When cubic intermetallic SrCu2 (Fd-3m, No. 227) is calculated with WC, the electronic density of states near the Fermi level (within about 0.2 eV) is 0.691 states/eV per atom.

We ran GGA-PBEsol on V2In (I4/mmm) (+1.5% uniaxial strain along [001]) and found that its cell volume per atom is 15.7 Å³/atom.

We ran r²SCAN on monoclinic tantalum vanadium nitride TaV2N (C2/m, No. 12) and found that its a is 7.961 Å, its length of lattice vector b is 4.396 Å, its unit-cell parameter c is 2.836 Å, its density is 9.992 g cm⁻³, its ⟨d_NN⟩ is 2.012 Å and its conventional unit-cell parameter β is 96.34 deg.

We ran HSE on tetragonal intermetallic TaRh2Al (P4/mmm, No. 123) and found that its θ_D from elastic constants is 431.3 K.